DFT results

IrPt3Sb8 (R-3), neutral He interstitial, 24-atom cell | AM05 | density of states within about 0.4 eV of the Fermi energy 0.370 states/eV per atom
ZrSi2O6 (C2/c), (001) surface, 5.1 Å film | r2SCAN | specific surface energy 1.66 J/m²
LiC2HO2 (P-1) | HISS | theoretical electronic band gap 5.10 eV
RaCoO6At (P312), v_O⁰, 27-atom simulation cell, with respect to the elemental phases | PBEsol (remark: doubtful: the cell isn't fully relaxed) | defect formation enthalpy ΔHf 1.28 eV
Mn-Ga-Sn compound Mn2Ga2Sn (P-3m1), (0001) facet, d_slab = 14.9 Å | PBEsol+DMFT | largest local d moment surviving at long times in the paramagnet 2.822 Bohr magnetons | largest unscreened (instantaneous) d-shell local moment 3.145 Bohr magnetons
In4Ga2N3As3 (P3m1), Mg_In (site 4 of 4), 1-in-16 replacement | LDA | density of states within about 0.4 eV of the Fermi energy 0.148 states/eV per atom
Ca3S5O (Imm2) | PBEsol | hole effective mass (harmonic mean over directions) 2.293 m_e | highest Gamma-point phonon wavenumber of the calculated cell 684.1 cm-1
ZrSi2C3 (Cm) | mTASK | theoretical electronic band gap 0.94 eV
SrCa2Al (P4/mmm), (110) surface, 8.0 Å film | LDA | density of states within about 0.2 eV of the Fermi energy 0.961 states/eV per atom
Ca5MgTeS5 (Cm) | HSE06 (remark: doubtful) | conduction-band effective mass 0.41 m_e
Co5Ni3 (Cmmm), Rh substituting for Co (site 1 of 3), 1 in 20 | PET-OMat-S (machine-learned potential) | substitution energy 0.11 eV
Cu-Al compound Cu2Al5 (I4/mmm) | HSE06 (remark: doubtful: it includes the strain energy of another functional's geometry) | enthalpy of formation -0.05 eV atom⁻¹
Cu4C4N4SeS3 (Cm) | HSE06 | theoretical electronic band gap 3.32 eV
Zn3Cd3SeSTe4 (Cm) | SG4 (remark: doubtful: it includes the strain energy of another functional's geometry) | enthalpy of formation -0.39 eV atom⁻¹
Fe-Co-Ni compound FeCo3Ni12 (P4/mmm), Mn_Co (site 1 of 2), 16.7% Mn substitution | r2SCAN | density of states within about 0.4 eV of the Fermi energy 0.866 states/eV per atom | spin polarisation of the electronic states near the Fermi level -69.12 % | net magnetic moment of the simulation cell (spin only) 36.99 Bohr magnetons | maximum local spin moment 3.626 Bohr magnetons
AlB2-type VB2 (P6/mmm), (10-11) surface, 7.8 Å film | HSE06 (remark: doubtful: it includes the strain energy of another functional's geometry) | specific surface energy 2.23 J/m²
Pd-In compound Pd2In (Pnma), (001) facet, d_slab = 16.5 Å | HSE12s (remark: doubtful: it includes the strain energy of another functional's geometry) | specific surface energy 1.26 J/m²
Pt-Ni-Cu-Al compound Pt2Ni2Cu2Al9 (P-3m1), v_Ni⁰, 45-atom simulation cell, with respect to the elemental phases | rev-vdW-DF2 (remark: doubtful: it includes the strain energy of another functional's geometry) | defect formation enthalpy ΔHf 2.14 eV
Ti-Ru-Ni-Al compound TiRu2Ni3Al4 (P4mm) | SevenNet-l3i5 (machine-learned potential) | C44 67.50 GPa | Poisson's ratio νH in the Hill approximation 0.359 | longitudinal wave speed cL in a polycrystal 6.406 km s⁻¹ | polycrystalline shear wave velocity 3.002 km s⁻¹ | Debye temperature from elastic wave velocities 427.9 K
Mg-La-Ag compound Mg5La6Ag (Cmmm), (010) facet, d_slab = 16.5 Å | PET-OMAD-S (machine-learned potential) | specific surface energy 0.65 J/m²
yttrium manganese palladium silicide YMnPdSi2 (I-4m2), (100) facet, d_slab = 4.0 Å | r2SCAN | magnetic moment 0.85 μB per atom
Fe-Ru-Zn compound Fe3RuZn12 (Amm2) | HSE06 (remark: not the ground state; doubtful: it includes the strain energy of another functional's geometry) | enthalpy of formation 0.01 eV atom⁻¹
Ti3Pt2NiSi3 (P3m1), Au substituting for Pt (site 1 of 2), 1 in 8 | LDA | theoretical widest DOS gap near the Fermi level EF 0.857 eV | theoretical energy separation between the highest filled and lowest empty states 0.000 eV
Sn3Sb2As (I4/mmm) | HSE06 (remark: doubtful: it includes the strain energy of another functional's geometry) | enthalpy of formation 0.04 eV atom⁻¹